Simulation summary

LaIrAs2 [R-3m], neutral As-on-Ir antisite, 32-atom cell, from the pure elements by HSE06 (remark: doubtful: it includes the strain energy of another functional's geometry) => formation energy 3.27 eV
MnRb₂Cl₅Br [I4mm], neutral Mn vacancy, 36-atom supercell, referenced to the pure elements by PBEsol => formation energy 4.94 eV
(11-20) GaAuZr₄N₂ surface [P-6m2], 4.9 Å thick film by HSE06 => work function 3.38 eV
(11-20) LaLi₂NaP₂ surface [P-3m1], 4.3 Å thick film by HSE06 => electron affinity 2.17 eV
tavorite NiLiSO₄F, neutral S vacancy, 32-atom supercell, referenced to the pure elements by r2SCAN+rVV10 => formation energy 9.95 eV
BaAg2Al [P63/mmc] by PBEsol => bulk modulus 46 GPa
In₃CuSr [I4mm] by MACE-MPA-0 (machine-learned potential) => volume 25.6 Å³ per atom
Bi₂PtNi [P-3m1] by PBEsol => formation energy -0.16 eV per atom
(0001) Ag₃Pd surface [P6₃/mmc], 11.6 Å thick film by HSE06 (remark: doubtful) => density of states within about 0.2 eV of the Fermi level 0.233 states/eV per atom
Cd₃Mg₃STe₅ [P3m1], neutral Cd vacancy (next to 3 S and 1 Te), 48-atom supercell by PBEsol (remark: doubtful: the moment doesn't fit the electron count, so bands are partly filled on this k-mesh) => net spin moment of the cell 0.600 μB, largest spin moment on one atom 0.101 μB
Ag2AlGaSSe3 [P1] by mBJ => onset of strong absorption (10 per μm) 3.139 eV, reflectance at 589 nm 19.99 %, refractive index at 589 nm 2.617, extinction coefficient at 589 nm 0.016, refractive index at 193 nm 2.389, extinction coefficient at 193 nm 1.556
InScSr, film with its surfaces parallel to the (100) planes, approximately 7 Å thick, indexed in the unit cell of the ordered structure by TM => density of states within about 0.2 eV of the Fermi level 1.066 states/eV per atom
FeMn₃, film with its surfaces parallel to the (0001) planes, thickness ≈ 12 Å, indexed as {0001} in the underlying hexagonal cell, Ni substituted for the outermost Fe by r²SCAN => work function 5.00 eV
V₃Ti₅C₂N₂ [Cm] by HSE06 (remark: doubtful: it includes the strain energy of another functional's geometry) => formation energy -1.00 eV per atom
Hf4ZrC5 [I4/m], (001) surface, 9.2 Å film by PBEsol => work function 4.01 eV
InY₄Se₃ [I4/mmm], S incorporated on the Se sublattice (site 2 of 2), 1/15 substitution by r2SCAN+SOC => density of states within about 0.4 eV of the Fermi level 0.298 states/eV per atom
(1 0 0) GaInAs₂ surface [P-4m2], 6.2 Å thick film by HSE06 => calculated smallest direct gap 1.342 eV [observed: bulk Ga0.5In0.5As (alloy, F-43m): band gap = 0.81 eV]
Ag4GeSb3Te8 [R-3m], Br substituting for Te (next to 3 Ag and 3 Sb), 1 in 16 by MS-PBEl => density of states within about 0.4 eV of the Fermi level 0.289 states/eV per atom
(0 0 1) Cd₂SiO₄ surface [Fddd], 11.8 Å thick film by HSE06 => calculated smallest direct gap 2.895 eV
AlIrCeH₂ [P6₃/mmc], F incorporated on the H sublattice, 1/12 substitution by PBEsol => density of states within about 0.4 eV of the Fermi level 1.580 states/eV per atom, spin polarisation near the Fermi level 37.08 %, largest spin moment on one atom 0.606 μB
Ru3CoAl4 [I4/mmm] by r2SCAN+rVV10 => density of states within about 0.2 eV of the Fermi level 0.601 states/eV per atom
(11-20) Cd₃Mg₂S₃Te₂ surface [R3m], 8.5 Å thick film by HSE06 => calculated band gap 2.42 eV
PtGeS2Se [C2/m] by r²SCAN (remark: doubtful: it includes the strain energy of another functional's geometry) => formation energy -0.43 eV per atom
BaSr2Ca4 [P3m1], neutral Ba-on-Ca antisite (next to 3 Ba, 6 Ca and 3 Sr), 28-atom cell, from the pure elements by SevenNet-l3i5 (machine-learned potential) => formation energy -0.04 eV